DFT results

HSE06 gives a chemically disordered alloy of ZnSn0.375Ge0.625P2 (I-42d, tetragonal) a theoretical band gap of 1.89 eV.

HSE06 predicts that a random alloy of Cu0.9Ag0.1GaTe2 (I-42d) has a theoretical band gap of 1.36 eV.

r2SCAN predicts that copper metavanadate (CuV2O6) (P-1, triclinic) has a theoretical band gap of 1.35 eV.

r2SCAN+rVV10 predicts that ordered Sr0.75Ca0.25HBr (P4mm, tetragonal) has a theoretical band gap of 4.16 eV.